Computed values

Compound	Space group	Theory	Remark	Mixing energy relative to HfZr2S2Te3Se and HfSn2S2Te3Se in the P1 structure [meV/atom]
HfZrSnS2Te3Se	Cm	LDA	doubtful: it includes the strain energy of another functional's geometry	-11.45